formula; method; remark; result
Mo(cyclo[CCHCHCHCH])(CH2CHCH2)(CO)2 adsorbed on Mo(321); RPBE//rev-vdW-DF2; the same calculation in rev-vdW-DF2 missed its lab check; E_form using solid Mo and CH4, H2O and H2 gases as references 11.17 eV
gaseous WOBr2; ωB97M-V//PBE0-D3(BJ); a ground state's spin is unsure; multiplicity of the lowest-energy spin state 3